Computed values

Compound  Space group  Theory  Shear elastic modulus [GPa]  Young's modulus [GPa]  experiment
N2 O1 S3  Cc  r2SCAN+rVV10  6  15  -
BaSiP2  I-42d  r2SCAN meta-GGA  32  80  -
Au1 Si1  Cmcm  r2SCAN+rVV10  30  77  -
hexagonal monocalcium aluminate  -  r2SCAN meta-GGA  46  117  -
Ta1 W4  I4/m  r2SCAN meta-GGA  137  355  Ta0.2W0.8 (alloy, Im-3m): Young's modulus 321 GPa (polycrystal, powder metallurgy, read from smoothed curve)
Ni1 O6 Rh1 Te1  P4_2nm  r2SCAN+U  96  250  -
CrGeO4  I41md  r2SCAN+U  137  348  -
Ho4 O12 Zr3  P-1  r2SCAN meta-GGA  83  216  -
O3 Sr1 Zn2  Immm  r2SCAN meta-GGA  61  158  -
Ga1 Na1 O8 W2  P2/c  r2SCAN+U  51  132  -
Al2 N2 O3 Si1 Sr1  P2_12_12_1  r2SCAN meta-GGA  69  176  -
Co1 Ge2 Sc2  C2/m  r2SCAN meta-GGA  69  171  -
Al3 Cr1 Mg2 S8  R-3m  r2SCAN meta-GGA  39  103  -
Fe1 Ir1 O4  P2/c  r2SCAN meta-GGA  91  236  -
Bi1 Cu1 P2 S6  R-3  r2SCAN+rVV10  15  39  -
Al2 Au2 Zn1  Pmmn  r2SCAN meta-GGA  38  102  -